Simulation summary

H<sub>3</sub>PO<sub>4</sub>-induced splitting of Ge(OH)<sub>3</sub>-OGe(OH)<sub>3</sub> (GeO<sub>2</sub> model cluster) at its Ge–O bond under aqueous conditions, associative pathway, 6 additional explicit waters, etchant concentration 1 mol/L; PBE0-D3(BJ)/SMD//B3LYP-D4 (remark: this method missed its lab check; the change with temperature is unreliable; B3LYP-D4 and ωB97M-V disagree, so the saddle may be misplaced); log10(k<sub>Eyring</sub>/s⁻¹) per bond at 80 °C with 1 mol/L etchant: 5.2; log10(k<sub>Eyring</sub>/s⁻¹) per bond at 160 °C with 1 mol/L etchant: 4.2
the aqueous cleavage of the Si-C bond of Si(OH)F2-CH2SiH3 (a cluster model of SiC or SiCO) by two HF, 3 further explicit waters, etchant at 1 mol/L, its parts already together, associative path; DLPNO-CCSD(T)/CBS//B3LYP-D4 plus ωB97M-V/SMD solvation (remark: this method missed its lab check; the change with temperature is unreliable; B3LYP-D4 and ωB97M-V disagree, so the saddle may be misplaced); base-10 logarithm of the per-bond Eyring rate in s⁻¹ at 80 °C and a pre-associated etchant concentration of 1 mol L⁻¹: -9.9
the aqueous cleavage of the Ti-N bond of TiF3-NHTi(OH)3 (a cluster model of the oxidised surface of a nitride of Ti) by OH⁻, 3 further explicit waters, etchant at 1 mol/L, hydrolysis; PBE0-D3(BJ)/SMD//B3LYP-D4 (remark: this method missed its lab check; the change with temperature is unreliable; rough, as its top isn't a saddle; the metal has fewer neighbors than in many solids, so may react far more easily than its film; the metal may hold too few waters; ωB97M-V's barriers on metals are below measured ones; forms with a further bridge, which can be much lower, were left out); log10(k<sub>Eyring</sub>/s⁻¹) per bond at 80 °C with 1 mol/L etchant: 10.2
aqueous oxidation of the Si-Sb bond of Si(OH)3-SbH2 (a cluster model of antimony-doped silicon) by peracetic acid, concerted oxidation with 3 additional explicit waters, etchant concentration 1 mol L⁻¹; PBE0-D3(BJ)/SMD//B3LYP-D4 (remark: this method missed its lab check; the change with temperature is unreliable); log10(k<sub>Eyring</sub>/s⁻¹) per bond at 80 °C with 1 mol/L etchant: 0.7
the aqueous cleavage of the Si-O bond of SiF3-OSi(OH)3 (a cluster model of SiO2) by acid hydrolysis with H3O⁺, no further explicit waters, etchant at 1 mol/L, associative path; PBE0-D3(BJ)/SMD//B3LYP-D4 (remark: this method missed its lab check; the change with temperature is unreliable; with so few waters the barrier may be far off); log10(k<sub>Eyring</sub>/s⁻¹) per bond at 80 °C with 1 mol/L etchant: -4.5; log10(k<sub>Eyring</sub>/s⁻¹) per bond at 160 °C with 1 mol/L etchant: -2.4
F⁻-induced cleavage of the Si-C bond of SiF<sub>3</sub>-CH<sub>2</sub>Cl in water (cluster model of an as-deposited or plasma-treated low-k film), associative pathway, 3 additional explicit waters, etchant concentration 1 mol/L; r²SCAN-D4/SMD//B3LYP-D4 (remark: this method missed its lab check; the change with temperature is unreliable); log10(k<sub>Eyring</sub>/s⁻¹) per bond at 80 °C with 1 mol/L etchant: -2.2
the aqueous cleavage of the Si-Ge bond of SiH(GeH3)2-GeH3 (a cluster model of SiGe) by acid hydrolysis with H3O⁺, 3 further explicit waters, etchant at 1 mol/L, direct path with no adduct; r²SCAN-D4/SMD//B3LYP-D4 (remark: this method missed its lab check; the change with temperature is unreliable; probably too high, as the hydronium must stay beside the bond; ωB97M-V's barriers for Ge and SiGe are far above those from measured etch rates); log10(k<sub>Eyring</sub>/s⁻¹) per bond at 80 °C with 1 mol/L etchant: -13.3; log10(k<sub>Eyring</sub>/s⁻¹) per bond at 160 °C with 1 mol/L etchant: -10.4
hydrolytic cleavage of the silicon–oxygen bond of the SiO<sub>2</sub> model compound SiF<sub>3</sub>-OSi(OH)<sub>3</sub> by H2O in an aqueous medium, no explicit water beyond the model, etchant concentration 1 mol·L⁻¹, associative mechanism; DLPNO-CCSD(T)/CBS//B3LYP-D4 plus ωB97M-V/SMD solvation (remark: this method missed its lab check; the change with temperature is unreliable); log10 of the reaction rate per bond in 1/s from the Eyring equation for pure water at 80 °C: -7.0; log10 of the reaction rate per bond in 1/s from the Eyring equation for pure water at 160 °C: -4.2